crystal	space group	functional	mean distance from the Cu site to its 8 nearest neighbours [Å]
Cu13Co2	C2/m	r2SCAN meta-GGA	2.531